Formula  Space group  Case  Theory  Remark  Lattice thermal conductivity suppression (1 − κ_L/κ_L,0) at 300 K [%]  Extra thermal resistivity at T = 300 K [m K/kW]
bixbyite In2O3  #206  Ag_In, In site with C2 symmetry, neutral charge state, defect concentration 1 × 10²⁰ cm⁻³  r²SCAN + T-matrix and Boltzmann transport  this method missed its lab check; the change in the bonds probably reaches beyond the atoms calculated  5.2  4.1
cubic diamond (C)  -  Au_C, defect conc. 1E20/cm³, zero charge, 3 unpaired e⁻  PBEsol (partly with r²SCAN force constants) + T-matrix and Boltzmann transport  the same calculation in r2SCAN missed its lab check; leaves out scattering by the defect's spin or reorientation; from a small supercell, whose images affect the defect strongly  80  1.8
corundum-type Ga2O3  -  As_O, defects of charge -1 at 1×10²⁰ cm⁻³, no scattering by free electrons or holes, mean over crystal directions  r²SCAN + T-matrix and Boltzmann transport  this method missed its lab check on dopants that give free carriers; the defect's scattering is probably a little low  30  27
ZnInGaO4  #160  Sb_Zn, ordered host, defect charge +3, defect density 1E20/cm³, carrier scattering of phonons omitted, direction-averaged  r²SCAN + T-matrix and Boltzmann transport  this method missed its lab check on dopants that give free carriers; the defect's scattering is probably a little low; the real, disordered material conducts heat much less well; probably a little high, from the phonon mesh  27  15
alpha-GaN  -  F_N, charge state 0, off-center F resembling a vacancy-interstitial pair, defect density 1e20 cm⁻³, directional average  HSE06 (partly with r²SCAN force constants) + T-matrix and Boltzmann transport  the same calculation in r2SCAN missed its lab check; rough, as an atom is too loosely held to be harmonic  67  8.6
zinc-blende GeSi  -  C_Ge, ordered cell, neutral defect density 1e20 cm⁻³  PBEsol (partly with r²SCAN force constants) + T-matrix and Boltzmann transport  the same calculation in r2SCAN missed its lab check; the real, disordered material conducts heat much less well  40  6.1
3C-SiC  -  La_Si, -1 charge state, 1 × 10²⁰ defects per cm³, excluding phonon scattering by free carriers  r²SCAN + T-matrix and Boltzmann transport  this method missed its lab check on dopants that give free carriers; the defect's scattering is probably a little low; may not be converged in the phonon mesh  66  3.9
zinc-blende BN  -  C_N, -1 charge state, 1 × 10²⁰ defects per cm³, excluding phonon scattering by free carriers  r²SCAN + T-matrix and Boltzmann transport  this method missed its lab check on dopants that give free carriers; the defect's scattering is probably a little low  2.0  0.024
cubic GaAs  -  Zr_Ga, +1 charge state, 1 × 10²⁰ defects per cm³, excluding phonon scattering by free carriers  HSE06 (partly with r²SCAN force constants) + T-matrix and Boltzmann transport  the same calculation in r2SCAN missed its lab check on dopants that give free carriers; the defect's scattering is probably a little low; from a small supercell, whose images affect the defect strongly  45  18
monoclinic HfO2  -  Be_Hf, 1E20 defects/cm3 of charge -2, Be shifted off its lattice site (interstitial-like, adjacent vacancy), no phonon scattering by carriers, direction-averaged  r²SCAN + T-matrix and Boltzmann transport  this method missed its lab check on dopants that give free carriers; the defect's scattering is probably a little low; the host's anharmonic force constants fit less well than usual  24  25
cubic InP  #216  O_P, -1 charge state, 1 × 10²⁰ defects per cm³, excluding phonon scattering by free carriers  HSE06 (partly with r²SCAN force constants) + T-matrix and Boltzmann transport  the same calculation in r2SCAN missed its lab check on dopants that give free carriers; the defect's scattering is probably a little low; from a small supercell, whose images affect the defect strongly  58  19
alpha-Al2O3  -  Nb_Al, orientation-averaged, defect charge -1, spin moment 3 μ_B, concentration 1·10²⁰ cm⁻³, neglecting scattering by free electrons and holes  PBEsol (partly with r²SCAN force constants) + T-matrix and Boltzmann transport  the same calculation in r2SCAN missed its lab check on dopants that give free carriers; the defect's scattering is probably a little low; leaves out scattering by the defect's spin or reorientation  29  11
alpha-Ge  -  Hf_Ge, zero net charge, vacancy-interstitial-type complex with hafnium off-center, concentration 1x10^20 cm^-3  r²SCAN + T-matrix and Boltzmann transport  this method missed its lab check; rough, as its electronic state depends on the k-points  72  42
zinc-blende AlAs  -  Be_Al, -1 charge state, 1 × 10²⁰ defects per cm³, excluding phonon scattering by free carriers  PBEsol (partly with r²SCAN force constants) + T-matrix and Boltzmann transport  the same calculation in r2SCAN missed its lab check on dopants that give free carriers; the defect's scattering is probably a little low  19  3.4
c-Si  -  Pb_Si, electrically neutral, 1x10^20 defects/cc  HSE06 (partly with r²SCAN force constants) + T-matrix and Boltzmann transport  the same calculation in r2SCAN missed its lab check  64  10
cubic BP  -  As_P, electrically neutral, 1x10^20 defects/cc  PBEsol (partly with r²SCAN force constants) + T-matrix and Boltzmann transport  the same calculation in r2SCAN missed its lab check  59  2.9
MgO  Fm-3m  C on O's site, charge -2, no free-carrier scattering, 1e20 defects/cm³  HSE06 (partly with r²SCAN force constants) + T-matrix and Boltzmann transport  the same calculation in r2SCAN missed its lab check on dopants that give free carriers; the defect's scattering is probably a little low  15  3.3
wurtzite AlN  #186  H_i, defects of charge -1 at 1×10²⁰ cm⁻³, no scattering by free electrons or holes, mean over crystal directions  PBEsol (partly with r²SCAN force constants) + T-matrix and Boltzmann transport  the same calculation in r2SCAN missed its lab check on dopants that give free carriers; the defect's scattering is probably a little low  23  0.98
cubic BAs  F-43m  Hf on B's site, charge +1, Hf relaxed off the site, no free-carrier scattering, 1e20 defects/cm³  PBEsol (partly with r²SCAN force constants) + T-matrix and Boltzmann transport  the same calculation in r2SCAN missed its lab check on dopants that give free carriers; from a small supercell, whose images affect the defect strongly  93  11